Computed values

trigonal GeSb4Te7, +4.5% shear strain between [11-20] and [1-100] by rev-vdW-DF2 → calculated bandgap energy 0.00 eV [measured: GeSb4Te7 (amorphous): optical gap = 0.5 eV (film, optical transmission)]
hexagonal AgAlY [P-62m, hexagonal] by HSE12s → calculated bandgap energy 0.00 eV
trigonal CrSSe [P3m1, trigonal] by HSE06 → calculated bandgap energy 0.00 eV
monoclinic BaBi4CaMn4 [Pm, monoclinic] by PBEsol+DMFT (remark: not the ground state) → calculated bandgap energy 0.00 eV